Calculated properties

r2SCAN gives the SnGeO4(010) surface (P21/c, monoclinic) (9.8 Å film) (remark: doubtful: it includes the strain energy of another functional's geometry) a surface energy of 1.57 J/m^2.
PBEsol gives the Ta2HfSi6(001) surface (C222, orthorhombic) (6.6 Å film) a vacuum work function of 4.18 eV.